Computed values

Crystal, Case, Theory, Remark, Energy relative to the monoclinic phase [meV per formula unit]
antipolar orthorhombic (Pbca) HfO2 with Ge on 18.8% of the cation sites, "stress-free, one quasi-random Hf26Ge6O64 cell", r²SCAN, not checked against measurements; the monoclinic phase is strongly distorted, 129.0
tetragonal (P42/nmc) HfO2 with Sn on 37.5% of the cation sites, "stress-free, one quasi-random Hf20Sn12O64 cell", HSE06 on r2SCAN+rVV10 geometries, "the same calculation in r2SCAN+rVV10 missed its lab check; the monoclinic phase is strongly distorted; the tetragonal cell is distorted, and is tetragonal only on average", 95.2